First-principles data

With r2SCAN, we obtain for a Zn atom (neighbours O at 1.89, 1.89 and 1.91 Å; nearest metal Ga at 2.99 Å; 2.59 Å from the defect) at an O vacancy (charge +2; the missing O was bonded to 2 In and 1 Zn; nearest metals In at 2.2 Å, In at 2.4 Å, Zn at 2.6 Å, Zn at 3.7 Å and Zn at 3.7 Å) in amorphous InGaZnO4 of low density (5.53 g/cm³) (remark: such values missed their lab check; a learned potential made the glass) a ⁶⁷Zn quadrupole coupling C_Q (eQV_zz/h) of 53.8 MHz and a quadrupolar asymmetry of 0.03.